Calculated properties

Calculations on H_i near the SiO2/4H-SiC interface on the polar c-plane faces (1.0 Å into the 4H-SiC from interface 1, the Si face, (0001), of 4H-SiC against SiO2, bonded to 1 C + 1 Si at charge +1, bonded to 3 Si at charge -1) with HSE06 (remark: one site in one model; its depth differs with its charge; this method missed its lab check) yield a (+1/-1) charge transition level above the VBM of 4H-SiC of 1.88 eV, an E_C − ε(+1/-1) of 4H-SiC of 1.25 eV, a +1/-1 trap level above the valence band edge of amorphous SiO2 of 4.05 eV and a conduction band minimum of amorphous SiO2 minus the (+1/-1) charge transition level of 3.42 eV.